reactant complex of the gas-phase ligand exchange NiCp2 + AlCl3 → NiCpCl + AlCpCl2, multiplicity = 3 by ωB97X-D3(BJ) => r_Al–C (bond formed during the reaction) 2.18 Å, Al-C Mayer bond order (bond formed by the reaction) 0.53